{"formula": "am-InGaZnO4", "case": "O atom (neighbours Ga at 1.86 Å (which has 4 O), Ga at 2.04 Å (5 O), In at 2.15 Å (6 O)), defect-free, melt-quenched sample 3, broadened by 1 eV, energy scale aligned to the experimental peak of ZnO", "xc": "r2SCAN with half a core hole", "remark": "not checked against measurements; a learned potential made the glass", "maximum cross-section σ_max of the 1st of 4 O K-edge absorption peaks [Mb]": 1.12, "O K-edge XANES peak height (absolute cross section, 2nd of 4 peaks) [Mb]": 1.01, "σ_peak (O K-edge XAS, peak 3 of 4) [Mb]": 0.74, "O K-edge NEXAFS peak height (absolute cross section, 4th of 4 peaks) [Mb]": 0.42}